First-principles data

BaCaHf2O6 (space group Pm), +2.25% [010] uniaxial strain / HSE06@PBE / theoretical direct band gap: 5.544 eV